{"compound": "C4H10N2S4", "space_group": "P21/c", "system": "+1.5% shear strain between [010] and [001]", "method": "DD-RSH-CAM", "computed band gap [eV]": 2.5}
{"compound": "AlO2Tl", "space_group": "Ima2", "system": "on the lattice of TlGaO2", "method": "HSE06 hybrid DFT", "computed band gap [eV]": 3.8}